DFT results

La4PtNi2Pd (Pmm2) by r2SCAN+rVV10 → calculated band gap 0.0 eV
TiHfN2 (R-3m) by optB88-vdW → density of states within about 0.2 eV of the Fermi level 0.410 states/eV per atom, mean Fermi velocity 6.121 10⁵ m/s
Cu5Al6 (Immm) by DFT-r2SCAN → volume 14 Å³ per atom
V3WSi2C6 (P3m1), P3m1 order with 33% unlike pairs by MACE-MPA-0 (machine-learned potential) → volume 11 Å³ per atom
Pb2HgZnSe4 (Pmmm) by DFT-HSE06 (remark: doubtful: it includes the strain energy of another functional's geometry) → formation energy -0.4 eV per atom
Ga2CrTeO8 (Cmmm), -1.2% biaxial strain in the (001) plane by DFT-PBEsol → volume 10 Å³ per atom
HgCdSeTe (Pmn21) by DFT-r2SCAN → volume 32 Å³ per atom
La5KS8 (I-4) by DFT-PBEsol → calculated smallest direct gap 1.874 eV
SrGeS2 (P4/mmm) by M06-SX → calculated smallest direct gap 1.541 eV, hole mass (harmonic mean over directions) 0.164 m_e
NaCrHfTe4 (Cm) by SevenNet-0 (machine-learned potential) (remark: without LO-TO splitting) → highest zone-center phonon 197 cm⁻¹
Mn4Co2PbSi (P-4m2) by PET-OMat-S (machine-learned potential) (remark: doubtful: it relaxed to a cell whose proportions differ from the given one's by over 8%; without LO-TO splitting) → highest zone-center phonon 328 cm⁻¹
Cu2InGaO4 (R-3m) by DFT-HSE06 → lattice constant a 3.144 Å, lattice constant c 69.25 Å, density 6.315 g/cm³, mean distance to the nearest neighbour 1.908 Å
pyrite-type GeN2 (Pa-3), -3% uniaxial strain along [111] by PBEsol+D3(BJ) → electron effective mass 0.44 electron masses
Co2PtNiSi2 (P-4m2) by PET-OMat-S (machine-learned potential) → bulk modulus 186 GPa
InGa3AsSb3 (P3m1) by rSCAN → calculated band gap 0.0 eV
Cu2CdO4 (I41/a) by r2SCAN+D4 → calculated smallest direct gap 0.544 eV
InSiTe3, two-dimensional crystal, -1.5% biaxial strain in its plane by HSEsol → calculated band gap 1.4 eV
Ca3FeRuSe8 (R3m) by DFT-PBEsol → formation energy -0.7 eV per atom
In2Al4N3Sb3 (P3m1) by DFT-PBEsol → density of states within about 0.4 eV of the Fermi level 0.353 states/eV per atom
Fe3CoNi12 (P4/mmm) by DFT-PBEsol → lowest optical phonon at the zone centre (negative if imaginary) 91.78 cm⁻¹
TiNbPt3Al3 (Pmm2) by SCAN → density of states within about 0.2 eV of the Fermi level 0.574 states/eV per atom
InGa3N2As2 (Cmm2) by DFT-PBEsol → volume 17 Å³ per atom
Cs4RbCuSb2 (R-3m), -1% uniaxial strain along [1-100] by DFT-HSE06 (remark: doubtful) → hole mass (harmonic mean over directions) 0.947 m_e
ErV2 (P6/mmm) by HISS → calculated band gap 0.0 eV
Ti2WCu6 (P6/mmm) by EAM (force field) → shear modulus (Hill average) 48.49 GPa, Young's modulus (Hill average) 128.8 GPa, elastic constant C11 213.6 GPa, elastic constant C12 91.66 GPa, elastic constant C13 66.01 GPa, elastic constant C33 249.6 GPa
Co3Cu2Ni (C2/m) by EAM (force field) → shear modulus (Hill average) 66.36 GPa, Young's modulus (Hill average) 174.9 GPa, Poisson's ratio (Hill average) 0.318, longitudinal speed of sound in a polycrystal 5.288 km/s, transverse speed of sound in a polycrystal 2.733 km/s, elastic Debye temperature 406.0 K
CdSiP2 chalcopyrite, -1.6% uniaxial strain along [110] by GW (G₀W₀@r2SCAN) → calculated smallest direct gap 2.094 eV; vs experiment: unstrained CdSiP2 (chalcopyrite, I-42d): smallest direct gap = 2.75 eV (300 K, A, B, C transitions unresolved, electroreflectance)
Ca2CuF8 (C2/m), +3% biaxial strain in the (010) plane by LC-ωPBE → calculated band gap 6.4 eV
HfZrRuCo (F-43m) by DFT-PBEsol → elastic constant C12 132.0 GPa, elastic constant C44 65.39 GPa, largest spin moment on one atom 0.880 μB, Poisson's ratio (Hill average) 0.333, longitudinal speed of sound in a polycrystal 4.934 km/s, transverse speed of sound in a polycrystal 2.470 km/s
MgCdZnHgS4 (Pmm2) by DFT-PBEsol → elastic Debye temperature 238.9 K, hole mass (harmonic mean over directions) 0.369 m_e
Ca2Au5Al2 (P4/mmm), +1% biaxial strain in the (100) plane by SG4 → energy relative to the unstrained cell 1.006 meV/atom, mean in-plane stress, positive in tension 0.757 GPa
GeHfO3 (P4mm) by DFT (LDA) → calculated band gap 1.4 eV